RPBE//rev-vdW-DF2 predicts that cyclo[C(CHC)CHCHCHCH] adsorbed on Ru(0001) precovered with 3.9 O per nm² (1.02 nm² cell) (remark: the same calculation in rev-vdW-DF2 missed its lab check on clean surfaces; the layer rearranges into a higher form than its reference, and a lower one may exist) has a formation energy referenced to gas-phase CH4 and H2 of 9.02 eV and an E_ads − E_ads(clean surface), positive if weaker of 0.79 eV.